Mo(110) covered by a half-monolayer O adlayer in threefold hollows, (2×1) periodicity, one impact of a neutral 50 eV Ar atom, normal incidence, aimed 0.1 Å from the middle of the widest gap between the top atoms, path passing 1.57 Å from Mo 0.1 Å below the top and 1.60 Å from Mo 0.1 Å below the top, slab at 0 K by r2SCAN molecular dynamics (remark: not checked against measurements; one trajectory, not a mean) => kinetic energy of the reflected Ar 7.25 eV, share of its energy that the reflected Ar keeps 14.5 %, exit angle of the reflected Ar (from the normal) 7 degrees, scattering angle of the reflected Ar (from its incident direction) 173 degrees
niobium diboride (P6/mmm, hexagonal), point defect Si$_\text{Nb}$ by optB86b-vdW on r2SCAN geometries (remark: not checked against measurements) => solution energy (against bulk Si and bulk Nb) 4.71 eV